DFT results

| Crystal | Space group | Case | Method | Remark | E_form [eV] |
|---|---|---|---|---|---|
| Ni₄ScLa | F-43m | neutral scandium-on-lanthanum antisite, pure-element reservoirs, 24-atom supercell | r²SCAN+rVV10 | - | -0.94 |
| GaInScN₃ | Cc | neutral vacant indium site, pure-element reservoirs, 36-atom supercell | LDA | doubtful: it includes the strain energy of another functional's geometry | 6.93 |
| Cu₃CoZr₄ | Pmm2 | neutral vacant zirconium site (next to 7 Cu), pure-element reservoirs, 32-atom supercell | r2SCAN | - | 2.79 |
| CoIrW₆ | Pm-3 | neutral vacant cobalt site, pure-element reservoirs, 32-atom supercell | PBEsol | - | 3.10 |
| Ni₃Ta | Pm-3n | neutral vacant nickel site, nickel-rich, 32 atoms/cell | r2SCAN | - | 1.34 |
| Sn₅BaTe₆ | C2/m | neutral vacant tellurium site (site 1 of 2), pure-element reservoirs, 36-atom supercell | HSE06 | doubtful: it includes the strain energy of another functional's geometry | 2.06 |
| Zn₂NbTi | P4/mmm | neutral interstitial carbon, pure-element reservoirs, 32-atom supercell | TM | doubtful: it includes the strain energy of another functional's geometry | -0.20 |
| PbK₂SeTe | P2₁/m | neutral tellurium-on-selenium antisite, pure-element reservoirs, 40-atom supercell | MACE-MPA-0+D3(BJ) (machine-learned potential) | - | 0.58 |
| Au₂BaO₂ | I4₁/amd | neutral vacant oxygen site, pure-element reservoirs, 30-atom supercell | HSE06 | - | 2.11 |
| AlZn₃Pt₄La₂ | P-4m2 | neutral lanthanum-on-platinum antisite (site 2 of 3), pure-element reservoirs, 30-atom supercell | optB86b-vdW | doubtful: it includes the strain energy of another functional's geometry | 2.03 |
| Ga₅InSb₆ | R3 | neutral vacant antimony site (site 2 of 4), pure-element reservoirs, 24-atom supercell | SCAN+rVV10 | doubtful: it includes the strain energy of another functional's geometry | 3.10 |
| Au₃Pd | Pmm2 | neutral interstitial hydrogen, palladium-rich, 32 atoms/cell | HSE06 | doubtful: it includes the strain energy of another functional's geometry | 0.09 |